Simulation summary

compound, space group, system, lab value, functional, result
Pt, Fm-3m, +2.4% biaxial strain in the (001) plane, "unstrained Pt (Fm-3m): plasma energy 6.6 eV (300 K, infrared Drude fit); unstrained Pt (fcc, Fm-3m): plasma energy 5.15 eV (optical)", r²SCAN, "density of states within about 0.2 eV of the Fermi level 1.718 states/eV per atom; mean Fermi velocity 4.327 10⁵ m/s; Drude plasma energy (mean over directions) 8.812 eV; Drude plasma energy (in the basal plane) 8.787 eV; Drude plasma energy (along c) 8.860 eV; resistivity times mean free path, ρλ (mean over directions) 3.760 10⁻¹⁶ Ω m²"
Mo2RhAl5, "P4/mmm, #123", -, -, GGA-PBEsol, density of states within about 0.2 eV of the Fermi level 0.742 states/eV per atom; shear modulus (Hill average) 67.11 GPa; Young's modulus (Hill average) 176.8 GPa; elastic constant C11 222.2 GPa; elastic constant C12 156.4 GPa; elastic constant C13 113.5 GPa
AgSn3, "P-6m2, #187", -, -, PBE+D3(BJ), density of states within about 0.2 eV of the Fermi level 0.454 states/eV per atom
rock-salt ScS, -, +0.8% uniaxial strain along [001], -, optB86b-vdW, "density of states within about 0.2 eV of the Fermi level 0.516 states/eV per atom; mean Fermi velocity 7.345 10⁵ m/s; Drude plasma energy (mean over directions) 6.730 eV; Drude plasma energy (in the basal plane) 6.752 eV; Drude plasma energy (along c) 6.687 eV; resistivity times mean free path, ρλ (mean over directions) 8.452 10⁻¹⁶ Ω m²"
TiTa2Al, "P4/mmm, #123", -, -, GGA-PBE, density of states within about 0.2 eV of the Fermi level 1.138 states/eV per atom; mean Fermi velocity 2.785 10⁵ m/s
SrPd2Ge2, I4/mmm, -, -, GGA-PBEsol, density of states within about 0.2 eV of the Fermi level 0.557 states/eV per atom; shear modulus (Hill average) 33.90 GPa; Young's modulus (Hill average) 89.88 GPa; elastic constant C11 143.9 GPa; elastic constant C12 40.32 GPa; elastic constant C13 71.31 GPa
TiGa2, I4/mmm, on the lattice of TiAl2, -, r2SCAN+SOC, density of states within about 0.2 eV of the Fermi level 0.431 states/eV per atom; mean Fermi velocity 5.014 10⁵ m/s
rock-salt YSe, Fm-3m, -1% biaxial strain in the (001) plane, -, r²SCAN, "density of states within about 0.2 eV of the Fermi level 0.475 states/eV per atom; mean Fermi velocity 8.743 10⁵ m/s; Drude plasma energy (mean over directions) 6.560 eV; Drude plasma energy (in the basal plane) 6.588 eV; Drude plasma energy (along c) 6.502 eV; resistivity times mean free path, ρλ (mean over directions) 10.66 10⁻¹⁶ Ω m²"
Zr2CN, P4/mmm, -, -, LDA, density of states within about 0.2 eV of the Fermi level 0.248 states/eV per atom; mean Fermi velocity 8.046 10⁵ m/s; shear modulus (Hill average) 189.0 GPa; Young's modulus (Hill average) 458.5 GPa; elastic constant C11 508.6 GPa; elastic constant C12 177.3 GPa
L12 ScAl3, -, on the lattice of ScGa3, -, GGA-PBE, density of states within about 0.2 eV of the Fermi level 0.348 states/eV per atom
PtHg2, P4/mmm, -, -, GGA-PBEsol, density of states within about 0.2 eV of the Fermi level 0.298 states/eV per atom; mean Fermi velocity 10.33 10⁵ m/s; shear modulus (Hill average) 31.53 GPa; Young's modulus (Hill average) 86.08 GPa; elastic constant C11 166.9 GPa; elastic constant C12 39.82 GPa
A15 Cr3Si, -, -, -, r²SCAN, density of states within about 0.2 eV of the Fermi level 0.645 states/eV per atom